First-principles data

| Formula | Symmetry | System | Theory | Substitution energy E_sub [eV] |
|---|---|---|---|---|
| Mg2SnSiN4 | I-42m | Al substituting for Si, 1 in 5 | r2SCAN | 1.8 |